| formula | case | functional | remark | log10 of an upper bound on the rate constant in cm³ molecule⁻¹ s⁻¹ (100 °C, high-pressure limit) | log10 of an upper bound on the rate constant in cm³ molecule⁻¹ s⁻¹ (200 °C, high-pressure limit) | log10 of an upper bound on the rate constant in cm³ molecule⁻¹ s⁻¹ (300 °C, high-pressure limit) | log10 of an upper bound on the rate constant in cm³ molecule⁻¹ s⁻¹ (400 °C, high-pressure limit) |
|---|---|---|---|---|---|---|---|
| ligand-exchange pathway from TaHCl₄ + BH₃ to TaH₂Cl₃ + BH₂Cl in the gas phase | - | collision-limit rate theory on CCSD(T)//ωB97X-D3(BJ) | not checked against measurements; no saddle was found, and the real rate may be far lower; the pair may be trapped as a complex | -15.3 | -13.8 | -12.8 | -12.2 |
| ligand-exchange pathway from WH₂Cl₄ + AlH₃ to WH₃Cl₃ + AlH₂Cl in the gas phase | - | collision theory for hard spheres 5 Å across | not checked against measurements; no saddle was found, and the real rate may be far lower | -9.4 | -9.3 | -9.3 | -9.2 |
| gas-phase abstraction Ru(EtCp)2 + F → Ru(cyclo[C(CH2CH2)CHCHCHCH])(EtCp) + HF | - | collision theory for hard spheres 5 Å across | not checked against measurements; no saddle was found, and the real rate may be far lower | -9.3 | -9.2 | -9.2 | -9.2 |
| the gas-phase ligand exchange GaH(C2H5)2 + BH3 → GaH2(C2H5) + BH2CH2CH3 | - | collision theory for hard spheres 5 Å across | not checked against measurements; no saddle was found, and the real rate may be far lower | -9.2 | -9.2 | -9.1 | -9.1 |
| ligand-exchange pathway from TiH₃Br + AlH₃ to TiH₄ + AlH₂Br in the gas phase | - | collision-limit rate theory on r²SCAN-D4//ωB97X-D3(BJ) | not checked against measurements; no saddle was found, and the real rate may be far lower; the pair may be trapped as a complex | -17.4 | -15.7 | -14.6 | -13.8 |
| ligand-exchange pathway from Mo(CH₂CHCH₂)₄ + AlCl₃ to Mo(CH₂CHCH₂)₃Cl + Al(CH₂CHCH₂)Cl₂ in the gas phase | - | collision-limit rate theory on r²SCAN-D4//ωB97X-D3(BJ) | not checked against measurements; no saddle was found, and the real rate may be far lower; one step's saddle wasn't found in DFT | -15.1 | -13.2 | -12.0 | -11.1 |
| the gas-phase protolysis Ir(acac)(CO)2 + CH3CH(CH3)OH → Ir(CH3CH(CH3)O)(CO)2 + Hacac | Hacac: acetylacetone (enol), acac: acetylacetonate | collision-limit rate theory on PBE0-D3(BJ)//ωB97X-D3(BJ) | the same calculation in ωB97M-V missed its lab check on rates; no saddle was found, and the real rate may be far lower | -26.3 | -22.4 | -19.9 | -18.1 |
| gas-phase ligand exchange TiHCpCl2 + BH3 → TiH2CpCl + BH2Cl | - | collision-limit rate theory on PBE0-D3(BJ)//ωB97X-D3(BJ) | not checked against measurements; no saddle was found, and the real rate may be far lower; the pair may be trapped as a complex | -21.2 | -18.4 | -16.6 | -15.3 |
| the gas-phase ligand exchange HfH3Cl + BH3 → HfH4 + BH2Cl | - | collision-limit rate theory on PBE0-D3(BJ)//ωB97X-D3(BJ) | not checked against measurements; no saddle was found, and the real rate may be far lower; the pair may be trapped as a complex | -26.6 | -22.9 | -20.5 | -18.9 |
| gas-phase abstraction step Al(CH₃CH(CH₃)O)(CH₃)₂ + Br → Al(CH₃CH(CH₂)O)(CH₃)₂ + HBr | - | collision-limit rate theory on CCSD(T)//ωB97X-D3(BJ) | this method's rates of abstraction were about tenfold off measurements; no saddle was found, and the real rate may be far lower; the pair may be trapped as a complex | -17.3 | -15.2 | -13.9 | -12.9 |
| Nb(CH₃)₃Cl₂ + SiF₂ → Nb(SiClF₂)(CH₃)₃Cl (insertion, gas phase) | - | collision theory for hard spheres 5 Å across | not checked against measurements; no saddle was found, and the real rate may be far lower; may be far slower at low pressure | -9.5 | -9.5 | -9.4 | -9.4 |
| ligand-exchange pathway from Hf(CH₃O)₂(CH₃)₂ + Al(CH₃)₃ to Hf(CH₃O)(CH₃)₃ + Al(CH₃O)(CH₃)₂ in the gas phase | - | collision-limit rate theory on CCSD(T)//ωB97X-D3(BJ) | not checked against measurements; no saddle was found, and the real rate may be far lower; the pair may be trapped as a complex | -16.4 | -14.8 | -13.7 | -13.0 |
| ligand-exchange pathway from ZrH₃Cl + SiH₄ to ZrH₄ + SiH₃Cl in the gas phase | - | collision-limit rate theory on r²SCAN-D4//ωB97X-D3(BJ) | not checked against measurements; no saddle was found, and the real rate may be far lower | -29.6 | -25.3 | -22.5 | -20.5 |
| protonolysis channel of the gas-phase GaF₃ + CH₃CH(CH₃)OH reaction leading to Ga(CH₃CH(CH₃)O)F₂ + HF | - | collision-limit rate theory on PBE0-D3(BJ)//ωB97X-D3(BJ) | the same calculation in ωB97M-V missed its lab check on rates; no saddle was found, and the real rate may be far lower; the pair may be trapped as a complex | -12.2 | -11.9 | -11.7 | -11.6 |
| the gas-phase ligand exchange TiHCl3 + BH3 → TiH2Cl2 + BH2Cl | - | collision-limit rate theory on ωB97M-V//ωB97X-D3(BJ) | not checked against measurements; no saddle was found, and the real rate may be far lower; the pair may be trapped as a complex | -20.9 | -18.2 | -16.4 | -15.1 |
| gas-phase abstraction pathway from Sn(CH₃)₄ + F to Sn(CH₂)(CH₃)₃ + HF | - | collision theory for hard spheres 5 Å across | not checked against measurements; no saddle was found, and the real rate may be far lower | -9.3 | -9.2 | -9.2 | -9.1 |
| Nb(CH₃)₃Cl₂ + SiCl₂ → Nb(SiCl₃)(CH₃)₃Cl (insertion, gas phase) | - | collision-limit rate theory on PBE0-D3(BJ)//ωB97X-D3(BJ) | the same calculation in ωB97M-V missed its lab check on rates; no saddle was found, and the real rate may be far lower; may be far slower at low pressure | -9.6 | -9.5 | -9.5 | -9.4 |
| ligand-exchange pathway from ScBr₃ + GeH₄ to ScHBr₂ + GeH₃Br in the gas phase | - | collision-limit rate theory on PW6B95-D3(BJ)//ωB97X-D3(BJ) | not checked against measurements; no saddle was found, and the real rate may be far lower | -28.9 | -24.3 | -21.3 | -19.2 |
| ligand-exchange pathway from TaHBr₄ + BH₃ to TaH₂Br₃ + BH₂Br in the gas phase | - | collision-limit rate theory on CCSD(T)//ωB97X-D3(BJ) | not checked against measurements; no saddle was found, and the real rate may be far lower | -16.2 | -14.5 | -13.4 | -12.6 |
| gas-phase ligand exchange Ni(tmeda)Cl2 + Al(CH3)3 → Ni(tmeda)(CH3)Cl + Al(CH3)2Cl | tmeda: tetramethylethylenediamine | collision-limit rate theory on ωB97M-V//ωB97X-D3(BJ) | not checked against measurements; no saddle was found, and the real rate may be far lower; a ground state's spin is unsure | -12.7 | -11.8 | -11.2 | -10.8 |
| ligand-exchange pathway from TiHF₃ + AlH₃ to TiH₂F₂ + AlH₂F in the gas phase | - | collision-limit rate theory on PBE0-D3(BJ)//ωB97X-D3(BJ) | not checked against measurements; no saddle was found, and the real rate may be far lower; one step's saddle wasn't found in DFT | -13.3 | -12.2 | -11.5 | -11.0 |
| ligand-exchange pathway from TaH₂I₃ + BH₃ to TaH₃I₂ + BH₂I in the gas phase | - | collision-limit rate theory on CCSD(T)//ωB97X-D3(BJ) | not checked against measurements; no saddle was found, and the real rate may be far lower; the pair may be trapped as a complex | -19.0 | -16.5 | -14.8 | -13.7 |
| ligand-exchange pathway from AlF₃ + Ga(CH₃)₃ to Al(CH₃)F₂ + Ga(CH₃)₂F in the gas phase | - | collision-limit rate theory on ωB97M-V//ωB97X-D3(BJ) | not checked against measurements; no saddle was found, and the real rate may be far lower; the pair may be trapped as a complex | -12.7 | -11.7 | -11.1 | -10.7 |
| gas-phase protolysis Ni(acac)2 + (CH3)3CNH2 → Ni((CH3)3CNH)(acac) + Hacac | Hacac: acetylacetone (enol), acac: acetylacetonate | collision-limit rate theory on PBE0-D3(BJ)//ωB97X-D3(BJ) | the same calculation in ωB97M-V missed its lab check on rates; no saddle was found, and the real rate may be far lower; a ground state's spin is unsure | -24.3 | -21.1 | -19.0 | -17.5 |
| the gas-phase protolysis HfH2I2 + H2 → HfH3I + HI | - | collision-limit rate theory on PW6B95-D3(BJ)//ωB97X-D3(BJ) | the same calculation in ωB97M-V missed its lab check on rates; no saddle was found, and the real rate may be far lower | -35.5 | -29.7 | -25.9 | -23.3 |
| protonolysis channel of the gas-phase InCl₃ + (CH₃)₂NNH₂ reaction leading to In(CH₃N(CH₃)NH)Cl₂ + HCl | - | collision-limit rate theory on PBE0-D3(BJ)//ωB97X-D3(BJ) | the same calculation in ωB97M-V missed its lab check on rates; no saddle was found, and the real rate may be far lower; the pair may be trapped as a complex | -21.3 | -19.0 | -17.4 | -16.4 |
| ligand-exchange pathway from AlH₂Cl + BH₃ to AlH₃ + BH₂Cl in the gas phase | - | collision-limit rate theory on CCSD(T)//ωB97X-D3(BJ) | not checked against measurements; no saddle was found, and the real rate may be far lower; the pair may be trapped as a complex | -18.6 | -16.6 | -15.3 | -14.3 |
| the gas-phase ligand exchange ZrH3F + SiH4 → ZrH4 + SiH3F | - | collision-limit rate theory on PW6B95-D3(BJ)//ωB97X-D3(BJ) | not checked against measurements; no saddle was found, and the real rate may be far lower | -27.2 | -23.4 | -20.9 | -19.1 |
| ligand-exchange pathway from YCl₃ + AlI₃ to YCl₂I + AlClI₂ in the gas phase | - | collision-limit rate theory on PBE0-D3(BJ)//ωB97X-D3(BJ) | not checked against measurements; no saddle was found, and the real rate may be far lower; the pair may be trapped as a complex | -9.8 | -9.7 | -9.7 | -9.6 |
| the gas-phase protolysis SnCl2 + CH3CH2OH → Sn(CH3CH2O)Cl + HCl | - | collision-limit rate theory on ωB97M-V//ωB97X-D3(BJ) | this method missed its lab check on rates; no saddle was found, and the real rate may be far lower | -17.1 | -15.7 | -14.7 | -14.1 |
| ligand-exchange pathway from AlHF₂ + BH₃ to AlH₂F + BH₂F in the gas phase | - | collision-limit rate theory on PW6B95-D3(BJ)//ωB97X-D3(BJ) | not checked against measurements; no saddle was found, and the real rate may be far lower; the pair may be trapped as a complex | -13.1 | -12.1 | -11.5 | -11.1 |
| the gas-phase ligand exchange Nb((CH3)3CN)(N(CH3)2)3 + Al(CH3)2Cl → Nb((CH3)3CN)(N(CH3)2)2Cl + Al(N(CH3)2)(CH3)2 | - | collision theory for hard spheres 5 Å across | not checked against measurements; no saddle was found, and the real rate may be far lower; the pair may be trapped as a complex | -9.6 | -9.5 | -9.5 | -9.5 |